Simulation summary

## m-HfO2(-111) carrying 2.3 terminal OH/nm², 2.3 bridging OH/nm² and 2.3 H2O/nm², reaction O-H* + SiH(NMe2)3 → O-SiH(NMe2)2* + HNMe2 (first ligand exchange), A = 1.31 nm² per surface cell
r2SCAN+rVV10 results
ZPE contribution to the surface reaction barrier Ea, referenced to the adsorbed reactant: 0.10 eV
ΔE_ZPE of the TS with respect to the separated reactants: 0.09 eV
zero-point correction to E_ads before reaction: -0.01 eV
ZPE contribution to the overall reaction energy, with reactants and products both at infinite separation: -0.01 eV

## H-Si(100) surface (2×1, 1 H on each dimer atom), etch step (*Si)2(*SiH)SiH + HCl(g) → (*Si)(*SiH)SiHCl + *SiH (HCl breaking the Si-Si back bond; doped with P; P in place of a subsurface Si, two bonds from the site), simulation cell of 1.18 nm²
r2SCAN+rVV10 results
remark: a state is metallic, and so sensitive to the k-mesh; other bonds change too
zero-point contribution to the activation barrier measured from the adsorbed reactant: -0.07 eV
ΔE_ZPE of the transition state vs. separated reactants: -0.04 eV

## otherwise bare InSb(110), reaction CH3* + H* → CH4(g) (recombinative desorption) at two bonded surface atoms (In-CH3 and Sb-H), A = 1.80 nm² per surface cell
r2SCAN+rVV10 results
ΔZPE‡: -0.05 eV
zero-point vibrational energy (ZPVE) correction to the reaction energy for forming the separated products: 0.08 eV

## bare m-ZrO2(-111) surface, ligand transfer O* + COF2 → O-COF* + F*, which hands F to a top Zr atom (originally bonded to 6 O), surface area of 1.33 nm² per cell
r2SCAN+rVV10 results
remark: the saddle covers only a later part of the step
zero-point energy contribution to the activation energy from the adsorbed state: -0.02 eV
ZPVE correction to the saddle-point energy relative to isolated reactants: 0.04 eV

## clean Ge(111)-2×2 with adatoms, reaction Si4H10(g) → Si2H5* + Si2H5* (dissociative adsorption; Si2H5 goes to the Ge rest atom and Si2H5 to the Ge adatom) at an adatom and the nearest rest atom (bare Ge and bare Ge), 1.66 nm² cell
r2SCAN+rVV10 results
ZPE contribution to the surface reaction barrier Ea, referenced to the adsorbed reactant: -0.03 eV
ΔE_ZPE of the TS with respect to the separated reactants: -0.04 eV
zero-point correction to E_ads before reaction: 0.00 eV
zero-point energy correction to the reaction energy from the separated reactants to the product: 0.02 eV

## bare hexagonal La2O3(0001), ligand transfer O* + SF4 → O-SF3* + F*, which hands F to a top La atom (originally bonded to 6 O), 1.20 nm² cell
r2SCAN+rVV10 results
zero-point energy contribution to the activation energy from the adsorbed state: 0.00 eV
ZPVE correction to the saddle-point energy relative to isolated reactants: 0.00 eV
ΔZPE of adsorption before reaction: 0.01 eV
zero-point energy correction to the reaction energy, from separated reactants to product: 0.02 eV

## β-Si3N4(0001) with 6.0 NH2 and 6.0 NH per nm², etch step (*N)2(*NH)SiF + HF(g) + MeOH(g) → (*N)2SiF2···*NH2 + CH3OH(g) (HF adding across the Si-N back bond (to *NH), with MeOH as the proton's relay), 1.50 nm² cell
r2SCAN+rVV10 results
zero-point contribution to the activation barrier measured from the adsorbed reactant: -0.10 eV
ΔE_ZPE of the transition state vs. separated reactants: 0.01 eV
change in zero-point energy on co-adsorption of the two molecules before they react: 0.11 eV
zero-point vibrational energy (ZPVE) correction to the reaction energy, with reactants and products at infinite separation: 0.14 eV

## clean ZnS(110) in the B3 (zinc-blende) structure, etch step CF3I(g) → CF3 (on 1 S) + I (on 1 Zn) (CF3I breaking its C-I bond), surface area of 1.22 nm² per cell
r2SCAN+rVV10 results
zero-point energy contribution to the activation energy from the adsorbed state: -0.02 eV
ZPVE correction to the saddle-point energy relative to isolated reactants: -0.01 eV
ΔZPE of adsorption before reaction: 0.01 eV
zero-point energy correction to the reaction energy, from separated reactants to product: 0.03 eV